{"formula": "WAlO4", "sg": "Cmmm", "xc": "HSE", "theoretical band gap [eV]": 0.00}